First-principles data

crystal  symmetry  system  theory  remark  result
MoSnS4  Cm  nanosheet, 2-layer  optB86b-vdW  -  density of states within about 0.2 eV of the Fermi energy 0.342 states/eV per atom
(10-10)-oriented MoCrN2 surface  P63/mmc  9.6-Å-thick slab  DFT (PBE)  doubtful  density of states within about 0.2 eV of the Fermi energy 0.677 states/eV per atom
(100)-oriented Pt2GeSi surface  Pmn21  7.3-Å-thick slab  PW91  doubtful  density of states within about 0.2 eV of the Fermi energy 0.407 states/eV per atom
SnNi3  P63/mmc  -  DFT-LDA  doubtful  density of states within about 0.2 eV of the Fermi energy 0.596 states/eV per atom
(100)-oriented WMoSi4 surface  Cmmm  9.0-Å-thick slab  DFT (r2SCAN)  -  density of states within about 0.2 eV of the Fermi energy 0.405 states/eV per atom
(11-20)-oriented MoNbCN surface  P3m1  7.3-Å-thick slab  DFT (PBE)  -  density of states within about 0.2 eV of the Fermi energy 0.422 states/eV per atom
B2 CoFe  Pm-3m  (110) surface, 15.8 Å film  DFT (PBEsol)  -  density of states within about 0.2 eV of the Fermi energy 0.665 states/eV per atom; spin polarisation near the Fermi level -52.71 %; maximum spin magnetic moment on a single atom 2.845 Bohr magnetons
(11-20)-oriented WRuN2 surface  P3m1  4.2-Å-thick slab  DFT-LDA  -  density of states within about 0.2 eV of the Fermi energy 0.478 states/eV per atom
NbWS4  Cm  -  DFT-LDA  -  density of states within about 0.2 eV of the Fermi energy 0.461 states/eV per atom
MoGe2  -  thin film exposing the (001) face, thickness ≈ 12 Å, As substituted for the outermost Ge  DFT (PBE)  -  density of states within about 0.2 eV of the Fermi energy 0.797 states/eV per atom
AlMnY  P4/nmm  -  DFT-LDA  -  density of states within about 0.2 eV of the Fermi energy 0.954 states/eV per atom; spin polarisation near the Fermi level -40.51 %; maximum spin magnetic moment on a single atom 2.211 Bohr magnetons
ZrTiSi2  P21/m  (010) surface, 7.4 Å film  BLYP  -  density of states within about 0.2 eV of the Fermi energy 0.600 states/eV per atom
(010)-oriented NbVS4 surface  Cmmm  16.6-Å-thick slab  DFT (PBEsol)  -  density of states within about 0.2 eV of the Fermi energy 0.614 states/eV per atom
NiCu  C2/m  (001) surface, 4.2 Å film  AM05  -  density of states within about 0.2 eV of the Fermi energy 1.432 states/eV per atom
(100)-oriented ε-Sn2Au surface  -  10.4-Å-thick slab  DFT-LDA  -  density of states within about 0.2 eV of the Fermi energy 0.422 states/eV per atom
(11-20)-oriented AlHf surface  P-6m2  7.7-Å-thick slab  DFT (PBEsol)  doubtful  density of states within about 0.2 eV of the Fermi energy 0.577 states/eV per atom